DFT results

compound	space group	system	functional	lattice strain Δd/d$_{0}$ of the (0001) planes [%]
PtAuIn$_{4}$	R-3m	+2.25% equibiaxial strain in (0001)	GGA-PBEsol	-2.290